Computed values

Ga$_5$In$_3$Sb$_8$ [P3m1] / PBEsol / wavenumber of the lowest-lying optical phonon at the Brillouin zone centre (negative if imaginary): 19.51 1/cm / direction-averaged lattice contribution to the thermal conductivity at 300 K: 7.716 W m-1 K-1 / 300 K lattice thermal conductivity (LTC) transverse to the c axis: 8.627 W m-1 K-1 / lattice thermal conductivity parallel to c (300 K): 5.895 W m-1 K-1 / directionally averaged lattice thermal conductivity at 300 K without isotope scattering: 7.798 W m-1 K-1
Ga$_2$N$_6$Sc$_3$Y [P2/m] / HSE06 / Ga-site bond length averaged over the 6 nearest neighbours: 2.236 angstrom
Ba2SnOS3 [Immm] / r2SCAN+D3(BJ) / m$_e$*: 0.34 m₀
stannic sulfide [Fd-3m], -1.2% axial strain in the [001] direction / PBEsol / strain-induced change in total energy: 0.510 meV atom⁻¹ / uniaxial stress σ (positive in tension): -0.582 GPa
Al$_2$Rh [C2/m] / r2SCAN+SOC / electronic DOS in a window of about ±0.2 eV centered on the Fermi energy: 0.422 states/eV per atom
rutile tungsten(IV) oxide, biaxial ε$_∥$ = +0.5%, (100) plane / PBEsol / electronic DOS in a window of about ±0.2 eV centered on the Fermi energy: 0.257 states/eV per atom / intraband plasma frequency ω$_p$ (isotropic average): 4.241 eV / mean ρ$_0$ × λ over crystal directions: 15.93 10⁻¹⁶ Ω m² / strain-induced change in total energy: 0.649 meV atom⁻¹ / average in-plane stress (tensile positive): 1.880 GPa
AlHf$_2$Si$_2$ [C2/m] / r2SCAN / atomic volume: 16.6 Å³ per atom
NaPS [P2$_1$/m] / RPA@r2SCAN / enthalpy of formation: -0.76 eV per atom
BY [R-3m] / HSE03 / calculated bandgap energy: 0.00 eV
AlBiLaO$_6$Ti [R3] / MACE-MPA-0 (machine-learned potential) / bulk modulus B$_0$: 153 GPa
BCl$_2$O$_3$RbZn$_2$ [R32], pressurized to 6 GPa / SevenNet-0 (machine-learned potential) / atomic volume: 18.3 Å³ per atom
Al$_3$C$_2$GaLa$_2$Mn$_4$ [I4mm] / PBEsol / atomic volume: 14.6 Å³ per atom